With r²SCAN, we obtain for neutral V(I) (site 3 of 3) in In₄TlI₅ (space group R3̄m, #166) (30-atom cell, μi = μi(pure element)) a ΔEf of 2.92 eV.
Calculations on neutral V(Al) (site 2 of 3) in AlScN₂ (space group P4mm, #99) (48-atom cell, μi = μi(pure element)) with BEEF-vdW (remark: doubtful: it includes the strain energy of another functional's geometry) yield a ΔEf of 7.05 eV.
Calculations on neutral Ga(Au) (9-fold site) in Ga₂Ag₃Au₈ (space group Cmmm, #65) (26-atom cell, μi = μi(pure element)) with SG4 (remark: doubtful: it includes the strain energy of another functional's geometry) yield a ΔEf of 0.00 eV.
With PBEsol, we obtain for neutral V(As) in B2 uranium arsenide (As-rich environment, 32 atoms per supercell) a ΔEf of 2.98 eV.
With r²SCAN+rVV10, we obtain for a neutral Co-on-Si antisite in Sr2RhCoSi2 (space group P-4m2) (24-atom cell, from the pure elements) a ΔEf of 3.12 eV.
Calculations on neutral Mg(Zn) (site 2 of 4) in Zn₈ScMg₃ (space group P3m1, #156) (36-atom cell, μi = μi(pure element)) with MS1 (remark: doubtful: it includes the strain energy of another functional's geometry) yield a ΔEf of 0.72 eV.
Calculations on neutral Ga(As) (next to 4 Ga) in Al₄Ga₄N₅As₃ (space group Cm, #8) (32-atom cell, μi = μi(pure element)) with TM (remark: doubtful: it includes the strain energy of another functional's geometry) yield a ΔEf of 0.87 eV.
Calculations on neutral V(Yb) in CuYbSb (space group P6₃/mmc, #194) (24-atom cell, μi = μi(pure element)) with HSE06 (remark: doubtful: it includes the strain energy of another functional's geometry) yield a ΔEf of 3.38 eV.
With TM, we obtain for neutral V(Au) in Cu₂AgAu (space group P4/mmm, #123) (32-atom cell, μi = μi(pure element)) (remark: doubtful: it includes the strain energy of another functional's geometry) a ΔEf of 1.99 eV.
Calculations on neutral Gaᵢ in Ga₄Cu₃IrSr₂ (space group P4̄m2, #115) (30-atom cell, μi = μi(pure element)) with PET-OMAD-S (machine-learned potential) yield a ΔEf of 1.30 eV.
With PET-MAD-S 1.6 (machine-learned potential), we obtain for neutral Ca(La) in Ni₄LaCaGe₂ (space group P6̄m2, #187) (32-atom cell, μi = μi(pure element)) a ΔEf of 0.41 eV.
With r²SCAN, we obtain for neutral V(Mg) in Ga₃Mg (space group I4/mmm, #139) (Mg-rich environment, 36 atoms per supercell) a ΔEf of 0.57 eV.
Calculations on neutral Hᵢ in keutschite (Cu₂AgAsS₄) (40-atom cell, μi = μi(pure element)) with r²SCAN+D4 yield a ΔEf of 0.92 eV.
Calculations on a neutral Cu vacancy (next to 9 Al and 3 Mo) in WMoCu2Al8 (space group P312) (36-atom cell, from the pure elements) with PET-OMAD-S (machine-learned potential) yield a ΔEf of 1.55 eV.
With MACE-MPA-0 (machine-learned potential), we obtain for neutral V(Ta) (next to 3 C and 3 N) in Ta₂CN (space group P3̄m1, #164) (32-atom cell, μi = μi(pure element)) a ΔEf of 2.68 eV.
With HSE06, we obtain for neutral V(O) (next to 1 Ga and 1 Si) in GaCuSiO₄ (space group I2₁2₁2₁, #24) (28-atom cell, μi = μi(pure element)) (remark: doubtful: it includes the strain energy of another functional's geometry) a ΔEf of 4.20 eV.
Calculations on neutral v(S) (site 1 of 2) in VS₂N₃Br₂ (space group P1̄, #2) (32-atom cell, μi = μi(pure element)) with HSE06+D3(BJ) (remark: doubtful: it includes the strain energy of another functional's geometry) yield a ΔEf of -0.70 eV.
With PBEsol, we obtain for neutral V(Se) (next to 2 In and 1 Sn) in SnInSe₃ (space group P1̄, #2) (30-atom cell, μi = μi(pure element)) a ΔEf of 1.02 eV.
With MACE-MPA-0 (machine-learned potential), we obtain for neutral V(Ni) (5-fold site) in Ni₂HfSi₂ (space group P4/nmm, #129) (40-atom cell, μi = μi(pure element)) a ΔEf of 1.46 eV.
Calculations on neutral Al(Ge) in AlFe₂Ge (space group P4/mmm, #123) (32-atom cell, μi = μi(pure element)) with r²SCAN (remark: doubtful: the cells may be in different spin or electronic states, so their differences needn't come from the stated change) yield a ΔEf of -1.14 eV.
Calculations on neutral Hf(Te) in Hf₃Te (space group P1, #1) (Hf-rich environment, 32 atoms per supercell) with r²SCAN yield a ΔEf of 0.71 eV.
Calculations on a neutral Pt vacancy in PtNi2Si3 (space group R3m) (24-atom cell, from the pure elements) with r²SCAN yield a ΔEf of 1.84 eV.
Calculations on neutral Bᵢ in HfLaP₂ (space group R3̄m, #166) (28-atom cell, μi = μi(pure element)) with PBEsol yield a ΔEf of 1.56 eV.
With HSE06, we obtain for neutral V(Ba) in BaClBr (space group Pnma, #62) (24-atom cell, μi = μi(pure element)) a ΔEf of 8.49 eV.
Calculations on neutral V(Os) (site 2 of 2) in hexagonal Laves phase Os₂Gd (Gd-rich environment, 36 atoms per supercell) with PET-OMat-S (machine-learned potential) yield a ΔEf of 1.18 eV.
Calculations on neutral Inᵢ in In₆P₄AsSb (space group C2, #5) (36-atom cell, μi = μi(pure element)) with MACE-MPA-0 (machine-learned potential) yield a ΔEf of 2.16 eV.
With r²SCAN, we obtain for neutral V(As) in KAsS₃ (space group P2₁, #4) (30-atom cell, μi = μi(pure element)) a ΔEf of 1.83 eV.
With PBEsol, we obtain for neutral Mg(Ru) (4-fold site) in Ru₆MgAs₄ (space group P6̄m2, #187) (33-atom cell, μi = μi(pure element)) a ΔEf of 0.02 eV.
With TM, we obtain for neutral Hfᵢ in HfLi₂Cs₂Se₄ (space group C222, #21) (36-atom cell, μi = μi(pure element)) (remark: doubtful: it includes the strain energy of another functional's geometry) a ΔEf of 2.13 eV.
Calculations on neutral V(Sn) in Sn₂TaZrSe₈ (space group P2/m, #10) (36-atom cell, μi = μi(pure element)) with HSE06+D3(BJ) (remark: doubtful: it includes the strain energy of another functional's geometry) yield a ΔEf of 3.25 eV.
Calculations on neutral Sc(Ta) in TaHf₂ScC₄ (space group P2/m, #10) (32-atom cell, μi = μi(pure element)) with r²SCAN+rVV10 (remark: doubtful: it includes the strain energy of another functional's geometry) yield a ΔEf of 1.28 eV.
Calculations on a neutral Ir vacancy in ZrIrRhIn (space group I-4m2) (32-atom cell, from the pure elements) with vdW-DF-C09 (remark: doubtful: it includes the strain energy of another functional's geometry) yield a ΔEf of 1.98 eV.